{"formula": "MoNa3O4Cl", "sg": "P4/nmm", "xc": "r²SCAN", "single-axis rms displacement u_rms (Na, 298 K) [Å]": 0.126, "single-axis rms displacement u_rms (Mo, 298 K) [Å]": 0.091, "single-axis rms displacement u_rms (O, 298 K) [Å]": 0.126, "single-axis rms displacement u_rms (Cl, 298 K) [Å]": 0.121}
{"formula": "Bi2Sr2Ba", "sg": "P-3m1", "xc": "r2SCAN+rVV10 and r2SCAN", "hole Fröhlich parameter α_h": 1.74, "hole-polaron binding energy E_b [meV]": 25, "average LO phonon energy [meV]": 14}
{"formula": "SrMgF4 (strontium magnesium fluoride)", "sg": "Cmcm", "xc": "r²SCAN", "remark": "has imaginary modes", "electronic dielectric constant": 2.09, "refractive index n": 1.44, "optical anisotropy Δn": 0.026, "sub-bandgap reflectance": 0.033, "optical polarizability [Å³ per formula unit]": 5.14, "highest polar longitudinal optical phonon frequency [cm^-1]": 653}
{"formula": "Sr6N2Te3", "sg": "R-3c", "case": "at 300 K", "xc": "r2SCAN+rVV10", "phonon frequency below which 50% of the heat is carried for a grain size of 100 nm [cm^-1]": 48, "phonon frequency below which 90% of the heat is carried for a grain size of 100 nm [cm^-1]": 149}
{"formula": "LuO2H2Cl", "sg": "P2_1/m", "case": "at 300 K", "xc": "r2SCAN+rVV10", "median phonon group velocity (heat-carrying modes, minimum-κ direction) [km/s]": 1.8, "median lifetime of the phonons responsible for heat conduction along the hardest heat-flow direction [ps]": 25}
{"formula": "PtCa2O4", "sg": "Cmmm", "case": "at 600 K", "xc": "r²SCAN", "lattice thermal conductivity κ_L of an individual 100 nm crystallite along the a axis [W/m·K]": 4.5, "lattice contribution to the thermal conductivity along b within one grain of size 100 nm [W/m·K]": 4.0, "intragrain lattice thermal conductivity along c for a grain size of 100 nm [W/m·K]": 14}
{"formula": "Ca2LiSiN3", "sg": "P2_1/c", "case": "at 300 K", "xc": "r²SCAN", "lattice thermal conductivity [W/m·K]": 3.4, "isotopically pure lattice thermal conductivity [W/m·K]": 3.4, "lattice thermal conductivity of a polycrystal with 100 nm grains [W/m·K]": 2.7, "lattice thermal diffusivity [mm²/s]": 1.4, "C_V [MJ/(m³ K)]": 2.38, "heat-capacity-weighted anharmonic linewidth-to-frequency ratio in percent": 2.5}
{"formula": "CsHSO4 (cesium hydrogen sulfate)", "sg": "P2_1/c", "case": "hole transport", "xc": "r2SCAN + SOC", "remark": "The holes are so heavy that they may hop rather than move in bands, which the calculation assumes", "Seebeck coefficient S at T = 300 K and doping concentration 1e+18 cm⁻³ [μV/K]": 803, "Seebeck coefficient S at T = 300 K and doping concentration 1e+19 cm⁻³ [μV/K]": 604, "Seebeck coefficient S at T = 300 K and doping concentration 1e+20 cm⁻³ [μV/K]": 406, "Seebeck coefficient S at T = 300 K and doping concentration 1e+21 cm⁻³ [μV/K]": 210}